{"compound": "Bi2FeO6Ru", "space_group": "Cm, #8", "method": "r2SCAN", "lattice parameter along the a axis [angstrom]": 5.769, "unit-cell parameter b [angstrom]": 5.655, "lattice constant c [angstrom]": 8.082, "crystallographic density Dx [g/cm³]": 8.453, "mean NN distance [angstrom]": 2.019, "conventional unit-cell parameter β [degrees]": 91.57}
{"compound": "AsBa2BiPb", "space_group": "Cmc21, #36", "method": "PBEsol", "ΔEf [eV atom⁻¹]": -0.76}
{"compound": "C5H3At2N", "space_group": "Fmm2, #42", "method": "HSE06+D3(BJ)", "wavenumber of the lowest-lying optical phonon at the Brillouin zone centre (negative if imaginary) [cm⁻¹]": 27.95}
{"compound": "Fr2KGaCl6", "space_group": "Fm-3m", "method": "PBEsol", "ΔEf [eV atom⁻¹]": -1.69}
{"compound": "C9H9ClN2O2", "space_group": "P-1", "system": "+0.8% biaxial strain in the (001) plane", "method": "LDA", "remark": "doubtful", "electron effective mass [m_e]": 2.74}
{"compound": "HfRu5Si4", "space_group": "P4/mmm", "method": "PBEsol", "ΔEf [eV atom⁻¹]": -0.69}
{"compound": "LiAs3O8", "space_group": "C2/m", "system": "-1.5% biaxial strain in the (001) plane", "method": "r2SCAN", "first-shell O bond distance (max.) [angstrom]": 1.841, "perpendicular strain ε⊥ along the (001) normal [%]": 0.934}
{"compound": "S7Sn3TeZr", "space_group": "P3m1, #156", "system": "under uniaxial strain of -0.8% in the [1-100] direction", "method": "HSE06", "calculated energy band gap [eV]": 0.00}
{"compound": "Ru3Ge", "space_group": "Pm-3m", "method": "HSE06", "calculated energy band gap [eV]": 0.00}
{"compound": "HfSe8TaZr2", "space_group": "P2/m, #10", "method": "PET-OMat-S (machine-learned potential)", "remark": "doubtful: it includes the strain energy of another functional's geometry", "ΔEf [eV atom⁻¹]": -1.19}
{"compound": "Hf6InPbZn4", "space_group": "I4/mmm, #139", "system": "biaxially strained by +1% in the (001) plane", "method": "r2SCAN", "lattice parameter along the a axis [angstrom]": 4.404, "lattice constant c [angstrom]": 23.98, "crystallographic density Dx [g/cm³]": 11.81, "mean NN distance [angstrom]": 2.889, "distance from lead to the closest atom in its first coordination shell [angstrom]": 3.114, "first-shell Pb bond distance (max.) [angstrom]": 3.221}
{"compound": "BaHfNa2Se4", "space_group": "I-42m, #121", "method": "PBEsol", "wavenumber of the lowest-lying optical phonon at the Brillouin zone centre (negative if imaginary) [cm⁻¹]": 55.99, "mean clamped-ion dielectric constant": 5.123, "directionally averaged long-wavelength refractive index": 2.263, "double refraction (ne − no)": 0.032}
{"compound": "quaternary Heusler CoMnRhSn", "space_group": "F-43m, #216", "method": "MACE-MPA-0 (machine-learned potential)", "polycrystalline longitudinal elastic wave velocity vl [km s⁻¹]": 5.105, "vt (polycrystal) [km s⁻¹]": 2.400, "elastic Debye temperature θD [K]": 328.2}
{"compound": "InRh2V2", "space_group": "I4/mmm, #139", "method": "HSE12s", "calculated energy band gap [eV]": 0.00}
{"compound": "In3Al2B3P8", "space_group": "P222", "system": "+1% biaxial strain in the (010) plane", "method": "MS-B86bl", "calculated smallest valence-to-conduction band gap at the same k-point [eV]": 0.946}
{"compound": "α-CdO4U", "method": "HSE06", "electron effective mass [m_e]": 3.07}